Calculated properties

Compound; Space group; System; Theory; Remark; Result
wurtzite MgTe; P63mc; +5.4% shear strain between [1-100] and [11-20]; DFT (LDA); -; mean electron effective mass 0.15 m_e
mercury zinc selenide (HgZn6Se7); #160; -; DFT-HSE06; -; calculated band gap 1.3 eV
tantalum copper silicide (TaCuSi); #194; -; HSE12s; without LO-TO splitting; highest zone-center phonon frequency 448 cm-1
Sn3Si3C4Ge2; #25; -; DFT-r2SCAN; -; density of states within about 0.4 eV of the Fermi level 0.131 states/eV per atom